HSE06+D3(BJ) gives TiSn3S2Se4Te2 (P3m1, No. 156) (lattice fixed to that of TiMo3S2Se4Te2) a theoretical band gap of 0.00 eV.
PBEsol predicts that Ti2Ni6B (Fm-3m, No. 225) has a density of states within about 0.2 eV of the Fermi level of 1.382 states/eV per atom.